Ba2CoCuN [P4/mmm]
functional: r2SCAN
Ba-site V_zz: -25.3 ×10²¹ V/m²
asymmetry parameter of the electric field gradient at Ba: 0.58
magnitude of the Ba quadrupole coupling constant: 145 MHz
max. NQR freq. (Ba): 76.2 MHz
Co-site V_zz: -1.05 ×10²¹ V/m²
asymmetry parameter of the electric field gradient at Co: 0.00

Bi₂CdIrO₈ [Cmmm]
functional: HSE06
largest unsigned sphere-projected magnetic moment among iridium sites: 0.85 μ_B
largest unsigned sphere-projected magnetic moment among oxygen sites: 0.16 μ_B

Rb2IBr3 [P42/nmc]
functional: r²SCAN+rVV10
m_e* in the ab plane: 41 m0
electron mass parallel to the c-axis: 0.17 m0

ScRhCuZn [I-4m2]
functional: r2SCAN
reflectance at a wavelength of 450 nm: 48 %
reflectance at a wavelength of 550 nm: 50 %
reflectance at a wavelength of 633 nm: 49 %
reflectance at a wavelength of 650 nm: 50 %